First-principles data

Ga₂Al₃P₄As (010) surface (space group Cm), film thickness 3.9 Å; HSE06@PBE; conduction band minimum below the vacuum level 3.47 eV
LiBiSeTe (100) surface (space group Pmn2₁), film thickness 6.7 Å; GGA-PBEsol; conduction band minimum below the vacuum level 4.26 eV